Computed values

With HSE06 on r2SCAN geometries, we obtain for an In atom (bonded to 5 O; 2.73 Å from the defect) at interstitial H (charge -1; as a hydroxyl; nearest metals Ga at 2.4 Å, In at 2.5 Å, In at 2.7 Å, In at 2.9 Å and In at 3.1 Å) in amorphous InGaZnO$_{4}$ (a-InGaZnO$_{4}$) (remark: such values missed their lab check, which had only other elements; a learned potential made the glass; metals trap two of the electrons, and in HSE06 such forms are almost never as stable as charge +1; includes a lasting rearrangement of the glass) a ¹¹⁵In quadrupolar coupling constant C_Q of 348 MHz.